DFT results

| crystal | case | method | remark | dissociation energy at 0 K [eV] |
|---|---|---|---|---|
| VCl2(NiPr2)⁺ (rearranged) + Cl dissociation channel of gas-phase VCl3(NiPr2)⁺ | - | ωB97M-V//ωB97X-D3(BJ) | not checked against measurements; the double hybrid and the other functionals disagree; a ground state's spin is unsure; the ion is at best metastable | 2.69 |
| gas-phase fragmentation [Cr(CO)5(NH3)]⁻ (weakly associated fragments) → [Cr(CO)5]⁻ + NH3 | - | ωB97M-V//ωB97X-D3(BJ) | not checked against measurements | 0.18 |
| gas-phase dissociation ScCl2(NEt2)⁺ → ScCl2 + NEt2⁺ (rearranged) | - | ωB97M-V//ωB97X-D3(BJ) | not checked against measurements; unsure, as CCSD(T) disagrees | 1.08 |
| gas-phase dissociation RuH(hfac)(CO)2⁻ → Ru(hfac)(CO)2⁻ + H | hfac: hexafluoroacetylacetonato | ωB97M-V//ωB97X-D3(BJ) | not checked against measurements | 2.21 |
| gas-phase dissociation Ir(iPr-amd)(C2H4)⁺ → Ir(iPr-amd) + C2H4⁺ | iPr-amd: N,N'-diisopropylacetamidinato | ωB97M-V//ωB97X-D3(BJ) | not checked against measurements | 6.69 |
| gas-phase dissociation TiCl3(Me-amd)⁺ → TiCl3 + Me-amd⁺ (rearranged) | Me-amd: N,N'-dimethylacetamidinato | ωB97M-V//ωB97X-D3(BJ) | not checked against measurements | 3.34 |
| the gas-phase dissociation Hf(NiPr2)(OMe)3⁻ → Hf(NiPr2)(OMe)2⁻ + OCH3 | - | ωB97M-V//ωB97X-D3(BJ) | not checked against measurements; the ion is at best metastable | 4.17 |